Calculated properties

- AgAs2O7Pd (space group C2): DFT-r2SCAN Ag-site V_zz -6.33 ×10²¹ V/m², EFG asymmetry parameter η at the Ag site 0.90, As-site V_zz 12.2 ×10²¹ V/m², EFG asymmetry parameter η at the As site 0.60, As NQCC (absolute value) 91.9 MHz, highest ν_NQR(As) 48.7 MHz
- BaCl6Mo (space group R-3): r2SCAN+U+rVV10 Ba-site V_zz 2.12 ×10²¹ V/m², EFG asymmetry parameter η at the Ba site 0.00, Ba NQCC (absolute value) 12.1 MHz, highest ν_NQR(Ba) 6.05 MHz, Mo-site V_zz 15.2 ×10²¹ V/m², EFG asymmetry parameter η at the Mo site 0.00
- Hf8NiTe6 (space group Pmmn): DFT-r2SCAN Ni-site V_zz 2.71 ×10²¹ V/m², EFG asymmetry parameter η at the Ni site 0.32, Ni NQCC (absolute value) 10.6 MHz, highest ν_NQR(Ni) 5.41 MHz
- orthorhombic iodine (space group Cmce): r2SCAN+rVV10 I-site V_zz 115 ×10²¹ V/m², EFG asymmetry parameter η at the I site 0.35, I NQCC (absolute value) 1911 MHz, highest ν_NQR(I) 561 MHz